DFT results

* reaction Ru(C6H6)(chd)* → Ru(chd)* + C6H6* on Ru(0001) precovered with 7.5 NH per nm², 1.59 nm² cell, chd: 1,3-cyclohexadiene: harmonic transition-state theory on optB88-vdW//rev-vdW-DF2 (remark: the same calculation in rev-vdW-DF2 missed its lab check on clean surfaces' barriers; the path may rise further; only an estimate, as no saddle converged; may be too fast, as any rise to the separated fragments isn't counted) log10 of the forward rate constant in s⁻¹ (200 °C) -2.0, log10 of the forward rate constant in s⁻¹ (300 °C) 0.5, log10 of the forward rate constant in s⁻¹ (400 °C) 2.3, log10 of the reaction probability per collision from the gas (300 °C, if the layer doesn't block it) -8.5